Simulation summary

HSE06 predicts that the (11-20) surface of BaSrF2 in R-3m (4.4 Å film) (remark: doubtful: it includes the strain energy of another functional's geometry) has a specific surface energy of 0.34 J/m².